First-principles data

crystal, symmetry, functional, remark, result
Hf2CaO2N2, R-3m, rev-vdW-DF2, -, formation energy with respect to competing phases 46 meV/atom
GeTe2S8O18F6, P-1, HSE06+D3, -, formation energy with respect to competing phases 26 meV/atom
Sn2CuIr2Zr2Li, R3m, r²SCAN+rVV10, with spin-orbit coupling, formation energy with respect to competing phases 52 meV/atom
ZnW3V2Ti2, P4mm, r²SCAN, with spin-orbit coupling, formation energy with respect to competing phases 42 meV/atom
SnSr3I2, C2/m, r²SCAN+rVV10, -, formation energy with respect to competing phases 22 meV/atom
Ti3BeB5, Amm2, r²SCAN, -, formation energy with respect to competing phases 29 meV/atom; density of states at the Fermi level 0.22 per eV per atom
Pt2Fe2O7, P-1, r²SCAN+U, -, formation energy with respect to competing phases 16 meV/atom
AuCs2PO4, C2/m, r²SCAN, -, formation energy with respect to competing phases 45 meV/atom
ordered LiHf0.5Ti0.5IrGe0.5Si0.5, R3m, r²SCAN, -, formation energy with respect to competing phases 29 meV/atom
Zn2BiBF4, I-4, HSE06, with spin-orbit coupling, formation energy with respect to competing phases 37 meV/atom
Au2Sn, P-3m1, r²SCAN+rVV10, with spin-orbit coupling, formation energy with respect to competing phases 68 meV/atom
Fe3Ni, P4/mmm, r²SCAN, -, formation energy with respect to competing phases 42 meV/atom; cohesive energy Ec 4.69 eV/atom; density of states at the Fermi level 0.64 per eV per atom